Calculated properties

Compound	Space group	System	Functional	Remark	Result	experimental value
tetragonal CaTiO3	-	[110] axis strained uniaxially by -1.5%	evGW0@r2SCAN	-	calculated smallest direct gap 4.452 eV	unstrained CaTiO3 (orthorhombic perovskite, Pnma): smallest direct gap 3.5 eV (Gamma-Gamma, approximate)
Mn3Sn	No. 223	lattice parameters set to V3Sn values	DFT-LDA	-	magnetization M 1.17 μ_B/atom	-
Rb2TiClBr5	No. 107	-	optB88-vdW	-	calculated smallest direct gap 1.396 eV	-
Ba2BiAsO2Te3	No. 8	-	r2SCAN meta-GGA	-	As-site bond distance averaged over the first neighbor shell 1.758 Å	-
HgZnSeTe	R3m	-	DFT-LDA	-	atomic volume 27.2 Å^3/atom	-
ordered Hg0.75Zn0.25S	No. 215	ordered, space group P-42m	HSEsol	doubtful: it includes the strain energy of another functional's geometry	energy relative to the ordered P-43m structure 0.043 meV per atom	-
CoNi3	No. 59	-	r2SCAN meta-GGA	-	atomic volume 10.6 Å^3/atom	-
C	No. 12	[100] axis strained uniaxially by +1%	HSE06+BSE	-	ground-state direct-exciton binding energy 0.364 eV; index of refraction n at a wavelength of 589 nm accounting for electron-hole attraction 2.461	unstrained C (diamond, Fd-3m): exciton binding energy 80.5 meV (free exciton, low excitation level), refractive index 2.42 (visible light)
Cr2NbWN4	No. 156	-	DFT (PBEsol)	-	density of states N(E) averaged over approximately E_F ± 0.2 eV 0.429 states/eV per atom	-
ε-Ag3Sn	No. 59	-	r2SCAN meta-GGA	-	a 4.819 Å; b-axis length 6.045 Å; c lattice constant 5.170 Å; volumetric mass density 9.754 g/cm³; mean NN distance 2.952 Å; minimum distance from Sn to its nearest neighbors 2.966 Å	a = 2.99, c = 4.81 Å (on the paper's own axes), density 9.83 g/cm³ (aged filings)
MoCo2Ti	No. 139	-	MS0	-	density of states N(E) averaged over approximately E_F ± 0.2 eV 1.131 states/eV per atom; Fermi-surface average of v_F 3.326 10⁵ m/s	-
ordered W0.5Mo0.5S1.5Se0.5	-	nanosheet, uniaxial ΔL/L_0 = -2% along the in-plane direction orthogonal to a shortest lattice vector	Stillinger-Weber (force field)	-	energy difference ΔE with respect to the unstrained lattice 4.039 meV per atom; uniaxial membrane stress (negative in compression) -2.247 N/m	-